Computed values

AgLi2Br3 (C2/m), (010)-oriented surface, 18.0-Å-thick slab
functional: PBE0@PBE
electron affinity χ: 2.6 eV

AlGa2As2Sb (I-4m2), (100)-oriented surface, 4.2-Å-thick slab
functional: DFT-PBEsol
electron affinity χ: 4.0 eV

B6C3SeS2, two-dimensional (2D) nanosheet
functional: DFT (LDA)
remark: doubtful
electron affinity χ: 3.9 eV

SnGeCr2Te6, two-dimensional (2D) nanosheet
functional: PBE+U
remark: doubtful
electron affinity χ: 4.2 eV

Sn3ZnO4 (Amm2), sheet, 2 layers
functional: PBE+D3
remark: doubtful
electron affinity χ: 3.3 eV

tetragonal SnO, two-dimensional (2D) nanosheet, 3 monolayers
functional: rVV10
electron affinity χ: 4.0 eV
measured: SnO (P4/nmm): electron affinity 3.8 eV (printed film about 4 nm thick, UPS)

AlGa2N3 (P3m1), (11-20)-oriented surface, 7.9-Å-thick slab
functional: HSE06@PBE
electron affinity χ: 3.5 eV

AlGa3N2P2 (Cm), (010)-oriented surface, 5.3-Å-thick slab
functional: DFT (LDA)
electron affinity χ: 4.7 eV

ZrHf2S3Se3 (Cm), two-dimensional (2D) nanosheet, 3 monolayers
functional: HSE06@PBE
electron affinity χ: 4.8 eV

CsRbPtCl6 (F-43m), (110) surface, 14.7 Å film
functional: HSE06@PBE
electron affinity χ: 4.6 eV

BiLiCl2Br2 (Cmmm), two-dimensional (2D) nanosheet, 1L
functional: PBE+D3(BJ)
electron affinity χ: 3.7 eV

CdMg4O5 (Immm), (010)-oriented surface, 4.4-Å-thick slab
functional: DFT-PBE
electron affinity χ: 3.0 eV

MgTe (F-43m), (110) surface, 9.2 Å film
functional: PBEsol+SOC
electron affinity χ: 3.4 eV

2H-CuInO2 (P63/mmc), (11-20) surface, 6.6 Å film
functional: r²SCAN+D3(BJ)
electron affinity χ: 4.2 eV

BC8 Si, (110)-oriented surface, slab thickness 4.7 Å, H-passivated
functional: DFT-PBEsol
electron affinity χ: 3.0 eV

KO3Br (R3m), (11-20)-oriented surface, 9.1-Å-thick slab
functional: DFT-r2SCAN
electron affinity χ: 2.1 eV

InGaP2 (Pmn21), (100) surface, 8.1 Å film
functional: DFT (LDA)
electron affinity χ: 4.0 eV

BiSbTe3 (R3m), two-dimensional (2D) nanosheet, 2 monolayers
functional: HSE06@PBE
remark: doubtful
electron affinity χ: 4.2 eV

TlBiSe2 (R-3m), (11-20) surface, 8.6 Å film
functional: HSE03
electron affinity χ: 3.4 eV

BiAgS2 (R-3m), (11-20)-oriented surface, 4.0-Å-thick slab
functional: DFT-PBE
electron affinity χ: 3.4 eV

GaInSe2 (Pm), two-dimensional (2D) nanosheet, 2 monolayers
functional: DFT (LDA)
electron affinity χ: 4.6 eV

BN (P-6m2), two-dimensional (2D) nanosheet, 1L
functional: HSE06@PBE
electron affinity χ: 1.0 eV
measured: BN (cubic, F-43m): electron affinity -0.3 eV

Zr2Se3S (Cm), two-dimensional (2D) nanosheet, 1L
functional: DFT-r2SCAN
remark: doubtful
electron affinity χ: 5.3 eV

IrSbTe (Pca21), (100)-oriented surface, 12.8-Å-thick slab
functional: DFT-PBE
electron affinity χ: 4.6 eV

chalcopyrite InAgS2 (I-42d), (110)-oriented surface, 8.2-Å-thick slab
functional: DFT-PBE
electron affinity χ: 4.5 eV

Ga3AsSb2 (I-4m2), (100) surface, 8.4 Å film
functional: DFT-HSE06
electron affinity χ: 3.8 eV

GaIn4AlSe6, two-dimensional (2D) nanosheet
functional: LAK
remark: doubtful
electron affinity χ: 3.8 eV

PtNa2H6 (Fm-3m), (110)-oriented surface, 10.2-Å-thick slab
functional: HSE06@PBE
electron affinity χ: 2.3 eV

Ga4InAs5 (Imm2), (100)-oriented surface, 4.1-Å-thick slab
functional: DFT (LDA)
electron affinity χ: 3.7 eV

GeSi2N4 (P21/m), (010)-oriented surface, 7.5-Å-thick slab
functional: DFT-PBE
electron affinity χ: 4.9 eV

Al2Sc3N5 (Immm), (001)-oriented surface, 22.8-Å-thick slab
functional: SCAN
electron affinity χ: 2.3 eV

rock-salt BaTe, (110)-oriented surface, 22.6-Å-thick slab
functional: DFT-r2SCAN
electron affinity χ: 2.5 eV
measured: BaTe (cubic, Fm-3m): electron affinity 1.43 eV (298 K)